DFT results

Crystal	Symmetry	Case	Method	Remark	Calculated electronic band gap [eV]	experiment
HfTaCoSi2	I-4m2	-	HSE06	-	0.00	-
Pb4SeS3	Cmmm	-	mTASK	-	1.54	-
Zr2GaB	R-3m	biaxially strained by +1% in the (11-20) plane, cell otherwise fixed	HSE06	-	0.00	-
Ag3VSe4	Ima2	-	HSE06	-	0.00	-
Sr2CaGa2As4	C2/m	-	r2SCAN	doubtful: the gap is so narrow that the bands may be crossed or inverted	0.09	-
LiH3N3C3S3Cl	R3m	-	PBEsol	-	1.45	-
In3VO7	R3m	-	DD-PBE0	-	4.95	-
AgAuGa2S4	P2221	-	r²SCAN0	-	2.39	-
Hf6NiBi2	P-62m	-	HSEsol	-	0.00	-
gamma-MnS	P63mc	at 1.5 GPa	mBEEF	not the ground state	0.98	-
trirutile-type MgBi2O6	-	under uniaxial strain of -1.5% in the [110] direction	TM	-	0.00	unstrained MgBi2O6 (P42/mnm): optical gap = 1.8 eV (diffuse reflectance)
tetrafluoromethane (CF4)	Fdd2	-	GLLB-SC	-	15.88	-
NbSnPtSe6	R3	in the unit cell of NbSnPtS6	optB88-vdW	-	0.00	-
PbHg4SeTe4	Imm2	-	HISS+SOC	-	1.14	-
BaAu3Ni2	P6/mmm	-	SG4	-	0.00	-
YTiGe	I4/mmm	-	r2SCAN	-	0.00	-
thoreaulite (Ta2SnO6)	-	under uniaxial strain of +1% in the [010] direction	DD-r²SCANH	-	3.60	-
Sr3GeO	Pnma	-	HSE06	-	0.86	-
ZrMo3S6Te2	P3m1	-	HSE06+D3(BJ)	-	0.00	-
CoAg3C6N6	P-31m	-	PBEsol+U	-	3.19	-
W2VSe4Te2	P3m1	(0001) biaxial strain, ε = -1%	HSE06+D3(BJ)	doubtful	0.30	-
carbon ditelluride (CTe2)	P42/mnm	-	HSE06	-	1.12	-
Sc3GeN	Pm-3m	P = 12 GPa	HSE12	-	0.00	-
AgCu2PTe4	Aem2	-	PBEsol	doubtful: it relaxed to a cell whose proportions differ from the given one's by over 8%	0.00	-
InAl3N2As2	Cmm2	-	OFR2	doubtful: it relaxed to a cell whose proportions differ from the given one's by over 8%	0.00	-
Ta4Os2NiPdSn4	I-4	biaxially strained by +3% in the (001) plane, cell otherwise fixed	r²SCAN0+SOC	-	1.31	-
β-uranium disilicide	P6/mmm	(10-10) biaxial strain, ε = +3%	HSE06	-	0.00	-
hafnium monosilicide (HfSi)	Fm-3m	-	PBEsol	-	0.00	-
SrPbH2O2ClBr	P3m1	+1.6% strain along the [11-20] axis, no transverse cell relaxation	HSE06	-	4.10	-
BaSr2MgP2O	I4mm	-	TASK	-	2.56	-
Sr3Ge2O7	I4/mmm	+3% strain along the [110] axis, no transverse cell relaxation	HSE06	-	2.99	-
CrAl4	I4/m	alternating spin-up and spin-down (110) planes	PBEsol	-	0.00	-